Calculated properties

Crystal  Case  Functional  Remark  Result
Si vacancy near the interface of nitrided SiO2 on Si0.75Ge0.25(110) strained to Si  Si0.75Ge0.25 side of interface 1, d = 2.7 Å, NN = 2 Ge + 2 Si  hybrid DFT (HSE06)  one site in one model; a nearby site is lower; a lower state of another sort isn't counted; the defect moves or rebonds away from this site; includes a wider rearrangement of the stack; its rebonding leaves an atom further out short of a bond; this method missed its lab check; includes rebonding  vertical charge transition level above the Si0.75Ge0.25 VBM (charge -1 → 0) 0.35 eV; relaxation energy after the vertical transition from charge -1 to 0 0.34 eV; ΔQ = (Σ mi ΔR_i²)^½ between charge states 0 and -1 13.7 amu^½ Å
interstitial O near the interface of HfO2/SiO2 on Si0.75Ge0.25(001) strained to Si  0.0 Å into the Si0.75Ge0.25 from interface 1, the upper (001) face of Si0.75Ge0.25 against SiO2, bonded to 2 Si at charge 0, bonded to 2 Si at charge -2  hybrid DFT (HSE06)  one site in one model; one charge is only metastable; its rebonding leaves an atom further out short of a bond; not converged with the cell's size; this method missed its lab check; includes rebonding  vertical charge transition level above the Si0.75Ge0.25 VBM (charge -1 → -2) 1.31 eV; relaxation energy after the vertical transition from charge -1 to -2 0.29 eV; ΔQ = (Σ mi ΔR_i²)^½ between charge states -1 and -2 10.5 amu^½ Å